DFT results

When Pt3AgCu2Al2 (Pmmm) is calculated with HSE06, the density of states within about 0.4 eV of the Fermi level is 0.190 states/eV per atom.
We ran HSE06+D3 on InBiS (C2/m) and found that its theoretical band gap is 1.21 eV.
We ran r2SCAN on a neutral Pt-on-Au antisite in Ca2PtAuN (P4/mmm) (30-atom cell) and found that its density of states within about 0.4 eV of the Fermi level is 0.401 states/eV per atom.
We ran PBEsol on the (11-20) surface of In2Al3P4Sb (R3m) (6.1 Å film) and found that its ionization energy is 5.12 eV.
When a thin (001)-oriented layer of Hf2IrPd (approximately 9 Å thick, indexed in the ordered unit cell, with Rh on the outermost Ir sites) is calculated with HSE06, the theoretical band gap is 0.00 eV.
We ran MACE-MPA-0 (machine-learned potential) on Sc5SiS5 (C2/m) and found that its lowest optical phonon at the zone centre (negative if imaginary) is 115.3 cm⁻¹.
When the (001) surface of V2Pd5 (C2/c) (7.0 Å film) is calculated with r2SCAN (remark: doubtful: it includes the strain energy of another functional's geometry), the surface energy is 1.89 J/m2.
We ran PET-OMat-S (machine-learned potential) on a Ti atom occupying a Nb lattice site in Nb2Pd (Fmmm) (substitution level 1/18) and found that its substitution energy is -0.24 eV.
When the neutral H interstitial in AgBiW2O8 (I-4) (cell size N_atoms = 24) is calculated with GW (G0W0 from r²SCAN), the theoretical widest gap near the Fermi level is 2.413 eV and the theoretical gap between filled and empty levels is 1.589 eV.
When neutral interstitial K in ordered Rb0.8K0.2H (R-3m) (40 atoms per supercell, pure elements as reference) is calculated with SevenNet-0 (machine-learned potential), the defect formation energy is 0.96 eV.
We ran rev-vdW-DF2 on Rh3In(100) (I4/mmm) (5.9 Å thick layer) (remark: doubtful: it includes the strain energy of another functional's geometry) and found that its surface energy is 2.07 J/m2.
We ran vdW-DF-cx on the (101) surface of CuInSn (P42/mmc) (10.9 Å film) (remark: doubtful: it includes the strain energy of another functional's geometry) and found that its surface energy is 0.81 J/m2.
When ZrPtSSe3 (Cm) is calculated with MS-PBEl (remark: doubtful), the hole mass (harmonic mean over directions) is 0.490 m_e.
We ran r2SCAN on the neutral Cu interstitial in Ga6As5Sb (Pm) (cell size N_atoms = 48) and found that its theoretical widest gap near the Fermi level is 0.376 eV and its theoretical gap between filled and empty levels is 0.000 eV.
When the neutral C interstitial in HfAuAg (I4mm) (27 atoms per supercell, pure elements as reference) is calculated with r²SCAN+SOC (remark: doubtful: it includes the strain energy of another functional's geometry), the defect formation energy is 1.93 eV.
When the (100) surface of BaMgY2O5 (Immm) (5.6 Å film) is calculated with r2SCAN, the surface energy is 1.45 J/m2.
When neutral antisite Sb on the Pt sublattice in PtSiSb (Pbca) (cell size N_atoms = 24) is calculated with LMBJ, the theoretical gap between filled and empty levels is 0.000 eV.
We ran PBEsol on the (100) surface of Hf2CoSn (P21/m) (5.4 Å film) and found that its density of states within about 0.2 eV of the Fermi level is 0.856 states/eV per atom.
We ran DD-RSH-CAM on a Li atom occupying a Zn lattice site in NaZnP (P6_3/mmc) (substitution level 1/8) (remark: doubtful: a missing or small moment may come from starting with too little spin, or none) and found that its theoretical widest gap near the Fermi level is 1.785 eV, its net spin moment of the cell is 0.000 μB and its largest spin moment on one atom is 0.000 μB.
We ran PBEsol on CaCuSn(100) (P4/nmm) (8.9 Å thick layer) and found that its theoretical band gap is 0.00 eV.
When Ag substituting for Pd in Ti2Pd2Ni2InAl (P-4m2) (1 in 8) is calculated with r2SCAN, the substitution energy is 1.50 eV.
We ran HSE06 on La5YC3Se3 (Cm) (remark: doubtful: the cell and its end members may not have kept one structure) and found that its energy of mixing from Y2CSe and La2CSe in the R-3m structure is 14.29 meV/atom.
We ran r2SCAN on Co4CuGa5 (P4/mmm) and found that its energy of formation is -0.15 eV/atom.
When a neutral Ga vacancy (site 2 of 7) in Ga7As6Sb (Cm) (42-atom cell) is calculated with SCAN0 (remark: doubtful: the step to a band edge, which was taken from another method's bands, may not hold here), the theoretical gap between filled and empty levels is 0.000 eV.
When the (0001) surface of Au6GeBi2 (P-3m1) (12.3 Å film) is calculated with HSE06 (remark: doubtful), the density of states within about 0.2 eV of the Fermi level is 0.259 states/eV per atom.
We ran HSE06 on a Cu atom occupying a Mg lattice site in Rb2MgZn2Se4 (C2/m) (substitution level 1/4) and found that its lattice constant a is 16.12 Å, its lattice constant b is 3.990 Å, its lattice constant c is 7.876 Å, its mean distance from the doped site to its 10 nearest neighbours is 3.077 Å and its change in volume per atom is -0.116 %.
We ran PET-OMat-S (machine-learned potential) on Ca2CdHgGe2 (P-4m2) and found that its volume is 24.5 Å³/atom.
We ran HSE06 on a neutral Al-site vacancy in AlB6N7 (C2) (cell size N_atoms = 56) and found that its mean outward shift of the defect site's first shell of neighbours is -0.002 Å and its largest shift of a host atom is 0.057 Å.
We ran r²SCAN+rVV10 on a neutral Sc vacancy in Sc2In2GaN5 (R-3m) (30-atom cell) (remark: doubtful: the moment doesn't fit the electron count, so bands are partly filled on this k-mesh) and found that its net spin moment of the cell is 2.532 μB and its largest spin moment on one atom is 0.349 μB.
We ran LDA on InAl2Ga3Se5S (Cm) (remark: doubtful: it includes the strain energy of another functional's geometry) and found that its energy of formation is -0.61 eV/atom.
When a neutral Te-site vacancy (6-fold site) in Bi2Sb2S3Te3 (C2/m) (cell size N_atoms = 30) is calculated with r²SCAN+D3(BJ), the mean outward shift of the defect site's first shell of neighbours is -0.139 Å and the largest shift of a host atom is 0.147 Å.
When a Mg atom occupying a Li lattice site in Na2LiRhH6 (Fm-3m) (substitution level 1/4) is calculated with PBEsol (remark: doubtful), the substitution energy is 1.20 eV.